Simulation summary

[MACE-MPA-0 (machine-learned potential)] PtIr9 (space group P-6m2, No. 187): atomic volume = 14.6 A^3/atom
[SevenNet-0+D3(BJ) (machine-learned potential)] HgAsSb (space group P3m1, No. 156): atomic volume = 24.6 A^3/atom